3R-TaSe₂ was studied in r²SCAN+rVV10, where its zz component of the Ta electric-field-gradient tensor in its principal axis system equals -18.0 ×10²¹ V/m², its tantalum electric field gradient (EFG) asymmetry parameter equals 0.06, its Ta NQCC (absolute value) equals 1383 MHz and its highest NQR transition frequency for Ta equals 296 MHz.

Within r²SCAN+rVV10, monoclinic C₁₆H₁₆N₂ (P2₁/c) is found to have a zz component of the N electric-field-gradient tensor in its principal axis system of -10.1 ×10²¹ V/m², a nitrogen electric field gradient (EFG) asymmetry parameter of 0.11, a N NQCC (absolute value) of 4.98 MHz and a highest NQR transition frequency for N of 3.87 MHz.

Ni3Al (Pmmn) was studied in r2SCAN, where its zz component of the Al electric-field-gradient tensor in its principal axis system equals -0.21 ×10²¹ V/m², its aluminum electric field gradient (EFG) asymmetry parameter equals 0.41, its Al NQCC (absolute value) equals 0.739 MHz and its highest NQR transition frequency for Al equals 0.215 MHz.

Within r2SCAN, LiLaHf2N4 (Cmcm) is found to have a zz component of the Li electric-field-gradient tensor in its principal axis system of -0.037 ×10²¹ V/m², a lithium electric field gradient (EFG) asymmetry parameter of 0.42, a Li NQCC (absolute value) of 0.036 MHz, a highest NQR transition frequency for Li of 0.018 MHz, a zz component of the La electric-field-gradient tensor in its principal axis system of -8.32 ×10²¹ V/m² and a lanthanum electric field gradient (EFG) asymmetry parameter of 0.82.

orthorhombic BaPb (Cmcm) was studied in r2SCAN, where its zz component of the Ba electric-field-gradient tensor in its principal axis system equals 3.17 ×10²¹ V/m², its barium electric field gradient (EFG) asymmetry parameter equals 0.85, its Ba NQCC (absolute value) equals 18.1 MHz, its highest NQR transition frequency for Ba equals 10.1 MHz, its zz component of the Pb electric-field-gradient tensor in its principal axis system equals -49.3 ×10²¹ V/m² and its lead electric field gradient (EFG) asymmetry parameter equals 0.53.

Ti3Rh2IrGa3 (P-62m) was studied in r2SCAN, where its zz component of the Ga electric-field-gradient tensor in its principal axis system equals 4.23 ×10²¹ V/m², its gallium electric field gradient (EFG) asymmetry parameter equals 0.55, its Ga NQCC (absolute value) equals 17.5 MHz and its highest NQR transition frequency for Ga equals 9.16 MHz.

Within r²SCAN+rVV10, monoclinic Rb₃Ac₂USe₆ (C2/m) is found to have a zz component of the Ac electric-field-gradient tensor in its principal axis system of 11.4 ×10²¹ V/m² and an actinium electric field gradient (EFG) asymmetry parameter of 0.00.

tetragonal Mg₅Pd (P4/mmm) was studied in r2SCAN, where its zz component of the Pd electric-field-gradient tensor in its principal axis system equals 2.11 ×10²¹ V/m², its palladium electric field gradient (EFG) asymmetry parameter equals 0.00, its Pd NQCC (absolute value) equals 33.7 MHz and its highest NQR transition frequency for Pd equals 10.1 MHz.

Within r²SCAN+rVV10, orthorhombic SrSnSb (Cmcm) is found to have a zz component of the Sb electric-field-gradient tensor in its principal axis system of -22.1 ×10²¹ V/m², an antimony electric field gradient (EFG) asymmetry parameter of 0.12, a Sb NQCC (absolute value) of 291 MHz and a highest NQR transition frequency for Sb of 87.0 MHz.

rhombohedral La₆CoIn₂Ga (R3̄) was studied in r2SCAN, where its zz component of the Ga electric-field-gradient tensor in its principal axis system equals 11.8 ×10²¹ V/m², its gallium electric field gradient (EFG) asymmetry parameter equals 0.01, its Ga NQCC (absolute value) equals 48.7 MHz and its highest NQR transition frequency for Ga equals 24.3 MHz.

Within r²SCAN+rVV10, triclinic CdIBr₂ (P1̄) is found to have a zz component of the Cd electric-field-gradient tensor in its principal axis system of -2.26 ×10²¹ V/m², a cadmium electric field gradient (EFG) asymmetry parameter of 0.82, a zz component of the I electric-field-gradient tensor in its principal axis system of 145 ×10²¹ V/m², an iodine electric field gradient (EFG) asymmetry parameter of 0.02, an I NQCC (absolute value) of 2404 MHz and a highest NQR transition frequency for I of 721 MHz.

Within r2SCAN, orthorhombic La₅Sn₂Si (Pbam) is found to have a zz component of the Sn electric-field-gradient tensor in its principal axis system of 4.45 ×10²¹ V/m², a tin electric field gradient (EFG) asymmetry parameter of 0.64, a zz component of the Si electric-field-gradient tensor in its principal axis system of 2.90 ×10²¹ V/m² and a silicon electric field gradient (EFG) asymmetry parameter of 0.24.